First-principles data

monoclinic Ba2SiSe4 [No. 11] was studied in r2SCAN meta-GGA, where its net magnetization equals 0.00 μB per atom.

orthorhombic FeOsO4 [No. 65] was studied in r2SCAN meta-GGA, where its net magnetization equals 0.40 μB per atom.

orthorhombic CsH [No. 72] was studied in r2SCAN meta-GGA, where its net magnetization equals 0.00 μB per atom.

Within HSE06 hybrid DFT, monoclinic Cs2ZnSiS4 [No. 5] is found to have a net magnetization of 0.00 μB per atom.

Within r2SCAN meta-GGA, tetragonal Mn2Ir2Al [No. 123] is found to have a net magnetization of 0.03 μB per atom.

hexagonal Ba7Cu3H17 [No. 186] was studied in r2SCAN meta-GGA, where its net magnetization equals 0.00 μB per atom.

Within r2SCAN+U, rhombohedral Li3Fe3MoO8 [No. 166] is found to have a net magnetization of 0.87 μB per atom.

monoclinic Ba2CaUO6 [No. 14] was studied in GGA-PBE, where its net magnetization equals 0.00 μB per atom.

hexagonal LaFe3Si2 [No. 191] was studied in r2SCAN meta-GGA, where its net magnetization equals 0.00 μB per atom.

Within r2SCAN meta-GGA, monoclinic Pb2MnF6 [No. 12] is found to have a net magnetization of 0.00 μB per atom.

Within GGA-PBE, Ge(TeO3)2 [P-3] is found to have a net magnetization of 0.00 μB per atom.

Within r2SCAN meta-GGA, BaSnBi2 [P4/mmm] is found to have a net magnetization of 0.00 μB per atom.